IrMn2Rh (Cmmm), reaction: release_Mn | the RPA on a reaction (on r2SCAN's orbitals) | energy required to release solid manganese within the random phase approximation 0.74 eV per Mn atom